Calculations on H interstitial near the SiO₂–Si(001) interface (depth of 2.7 Å in amorphous SiO₂ from interface 1, 1 O neighbor(s) in charge state +1, 1 Si neighbor(s) in charge state -1) with r2SCAN meta-GGA (remark: one site in one model; shallow levels aren't counted; its depth differs with its charge) yield a stable charge with the Fermi level at the VBM of Si of 1 e and a stable charge with the Fermi level at the CBM of Si of -1 e.